Computed values

According to LDA, a neutral missing Si atom (v(Si)) in TaNb4Cu4Si4 [I4/m] (26-atom supercell, elemental reference states) (remark: doubtful: it includes the strain energy of another functional's geometry) has a defect formation energy of 4.18 eV.
At the r²SCAN level, a neutral missing Ag atom (v(Ag)) (11-fold site) in Ag5InF8 [I-4] (28-atom supercell, elemental reference states) shows a defect formation energy of 0.90 eV.
According to LDA, neutral antisite Y on the Au sublattice (Y(Au)) in YAuAgAl [F-43m] (32-atom supercell, elemental reference states) (remark: doubtful: it includes the strain energy of another functional's geometry) has a defect formation energy of 1.68 eV.
According to vdW-DF, a neutral Lu vacancy in LuIr3B2 [P6/mmm] (36-atom cell, from the pure elements) (remark: doubtful: it includes the strain energy of another functional's geometry) has a defect formation energy of 3.26 eV.
According to GAM, a neutral missing Sc atom (v(Sc)) (13-fold site) in Sc2Ni3Sn2 [R3m] (28-atom supercell, elemental reference states) (remark: doubtful: it includes the strain energy of another functional's geometry) has a defect formation energy of 3.24 eV.
At the r²SCAN level, a neutral Zn-on-Cd antisite in MgCdZn2O4 [I-4] (32-atom cell, from the pure elements) shows a defect formation energy of -0.84 eV.
According to SevenNet-l3i5 (machine-learned potential), neutral antisite Rh on the Cr sublattice (Rh(Cr)) in CrRh7 [Fm-3m] (32-site supercell, μ_Rh at the Rh-rich limit) has a defect formation energy of 0.08 eV.
According to r²SCAN, the neutral La self-interstitial (La(i)) in La2BiTe [I4_1/amd] (32-atom supercell, elemental reference states) has a defect formation energy of 3.97 eV.
At the r²SCAN level, a neutral missing Cu atom (v(Cu)) in Tl2Cu2HfSe4 [C2/m] (27-atom supercell, elemental reference states) shows a defect formation energy of 0.49 eV.
At the PET-OMat-S (machine-learned potential) level, neutral antisite S on the Pd sublattice (S(Pd)) in LaPd3S4 [Pm-3n] (32-atom supercell, elemental reference states) shows a defect formation energy of 1.76 eV.
At the r²SCAN level, a neutral H vacancy in KH2N [P21212] (32-atom cell, from the pure elements) shows a defect formation energy of 2.27 eV.
At the PBEsol level, neutral antisite Au on the Sb sublattice (Au(Sb)) in Pd2AuSnSb [P3m1] (30-atom supercell, elemental reference states) shows a defect formation energy of 0.35 eV.
At the PET-OMat-S (machine-learned potential) level, a neutral missing Rh atom (v(Rh)) in Zr6RhSn [Pm-3] (32-atom supercell, elemental reference states) shows a defect formation energy of 3.33 eV.
At the PBEsol level, neutral antisite Ge on the P sublattice (Ge(P)) in tetragonal GeP (32-site supercell, μ_Ge at the Ge-rich limit) shows a defect formation energy of 0.50 eV.
At the r²SCAN level, a neutral C interstitial in ZrPtIn5 [P4/mmm] (28-atom cell, from the pure elements) shows a defect formation energy of 2.70 eV.
According to LDA, a neutral missing Ru atom (v(Ru)) in RuAg2Zn5 [Fmmm] (32-atom supercell, elemental reference states) (remark: doubtful: it includes the strain energy of another functional's geometry) has a defect formation energy of 1.50 eV.